crystal  space group  case  functional  remark  result  experiment
RbPbNb3WO12  R3m  -  r2SCAN  -  magnetic moment 0.0 μB per atom  -
HfTi3Ir4SnSb3  P-43m  -  r2SCAN  -  bulk modulus 168 GPa  -
ThCr2Si2-type BaPd2As2  I4/mmm  -  r2SCAN  -  density 7.80 g/cm³; energy above competing phases 25 meV/atom; cohesive energy 4.02 eV/atom; states at Fermi level 0.43 per eV per atom  -
HfN2  Pa-3, no. 205  -  r2SCAN  -  formation energy -1.0 eV per atom  -
HfTa8Pt8AuAl9  P31m, no. 157  -  r2SCAN  -  density 12.04 g/cm³; energy above competing phases 56 meV/atom; cohesive energy 6.35 eV/atom  -
Sr2ZnAs2  Ibam, no. 72  temperature: 300  Boltzmann equation in r2SCAN+rVV10  -  mean lattice thermal conductivity at 300 K by the Boltzmann equation in r2SCAN 2.20 W/(m K); lattice thermal conductivity in its worst direction at 300 K by the Boltzmann equation in r2SCAN 1.95 W/(m K); ratio of the best direction's lattice thermal conductivity to the worst's at 300 K by the Boltzmann equation in r2SCAN 1.28; mean width of the phonons, as a share of their frequency, at 300 K by the Boltzmann equation in r2SCAN 1.89 %; share of the lattice thermal conductivity that is tunnelling between modes at 300 K by the Boltzmann equation in r2SCAN 7.52 %  -
Li4YMgP3  R3m, no. 160  -  TASK  -  calculated band gap 1.8 eV  -
TlBiS4  P4/nbm, no. 125  -  r2SCAN+rVV10  -  density 6.22 g/cm³; energy above competing phases 42 meV/atom; cohesive energy 3.14 eV/atom  -
Lu5TiPt6  Amm2, no. 38  -  r2SCAN  -  density 14.54 g/cm³; energy above competing phases 41 meV/atom; cohesive energy 6.31 eV/atom; states at Fermi level 0.68 per eV per atom  -
Ca4Bi6O13  Amm2, no. 38  -  r2SCAN  -  magnetic moment 0.0 μB per atom  -
MoRu3B8  Pmm2, no. 25  -  r2SCAN  -  formation energy -0.3 eV per atom  -
SnC2H6F2  P21/c, no. 14  -  r2SCAN+rVV10  -  volume 10 Å³ per atom  -
Cs2AuPO4  C2/m, no. 12  -  HSE06  -  calculated band gap 3.9 eV  -
LaY3Rh3PtSbTe3  R3m, no. 160  -  r2SCAN+rVV10  -  bulk modulus 103 GPa  -
ZnSb2Se  R3m  -  HSE06  -  magnetic moment 0.0 μB per atom  -
CdBe4Te5  P-4m2, no. 115  -  r2SCAN+rVV10  -  density 5.31 g/cm³; energy above competing phases 35 meV/atom; cohesive energy 3.38 eV/atom  -
BiScTe3  Pnma, no. 62  temperature: 300  r2SCAN+rVV10  -  lattice thermal conductivity in its best direction at 300 K by the Boltzmann equation in r2SCAN 1.77 W/(m K); mean lattice thermal conductivity with one isotope of each element at 300 K by the Boltzmann equation in r2SCAN 1.00 W/(m K); share of the heat-carrying phonons' scattering that is by four-phonon collisions at 300 K by the Boltzmann equation in r2SCAN 11.1 %; free path beyond which half of the heat is carried at 300 K by the Boltzmann equation in r2SCAN 26.1 nm; lattice thermal conductivity along a at 300 K by the Boltzmann equation in r2SCAN 0.75 W/(m K); lattice thermal conductivity along b at 300 K by the Boltzmann equation in r2SCAN 1.77 W/(m K)  -
GdBiFe2O6  Pmn21, no. 31  -  HSE06  the magnetic order is undecided  magnetic moment 0.0 μB per atom  -
stannite Cu2ZnSiTe4  I-42m, no. 121  -  r2SCAN  -  volume 27 Å³ per atom  -
BaSiO2(CN2)  Cm, no. 8  -  PBE0  -  volume 18 Å³ per atom  -
Sr2RuH6  Fm-3m, no. 225  -  r2SCAN+rVV10  -  density 4.35 g/cm³; energy above competing phases -252 meV/atom; cohesive energy 3.44 eV/atom  density 4.25 g/cm³ (fluorite-type metal lattice)
TaZn2Ga  P4/mmm, no. 123  (111) surface plane  r2SCAN  -  work function 4.7 eV  -
BeGaBO4  I-4, no. 82  (101) surface plane  r2SCAN  may be polar  surface energy 1.0 J/m²  -
InTa3Se6  P-62m  -  PBEsol  -  magnetic moment 0.0 μB per atom  -
RbCuHfS3  Cmcm, no. 63  (130) surface plane  r2SCAN  -  surface energy 0.4 J/m²  -
hexagonal ZnS  -  -  G0W0@r2SCAN (with r2SCAN's spin-orbit coupling added)  -  calculated least direct gap by G0W0 with spin-orbit coupling 3.75 eV; calculated excess of the least direct gap over the band gap by G0W0 with spin-orbit coupling 0.00 eV  -
Ag3Mg2AuGe2Te8  P-4, no. 81  (110) surface plane  r2SCAN+rVV10  may be polar  surface energy 0.4 J/m²  -
NaHoF4  C2  -  r2SCAN  -  density 5.63 g/cm³; energy above competing phases 37 meV/atom  -
MnAl2GeO6  R3, no. 146  temperature: 300  Boltzmann equation in r2SCAN+U  without scattering by spins  mean lattice thermal conductivity at 300 K by the Boltzmann equation in r2SCAN+U 11.99 W/(m K); lattice thermal conductivity in r2SCAN+U at 300 K in the worst direction 10.7 W/(m K); ratio of the best direction's lattice thermal conductivity to the worst's at 300 K by the Boltzmann equation in r2SCAN+U 1.17  -
Ca3HgTi4O12  P42mc, no. 105  -  r2SCANh  -  magnetic moment 0.0 μB per atom  -
CuMo2O7  P2/c, no. 13  -  r2SCAN+U  -  magnetic moment 0.0 μB per atom  -
CuTaO3  R-3c, no. 167  -  r2SCANh  -  magnetic moment 0.0 μB per atom  -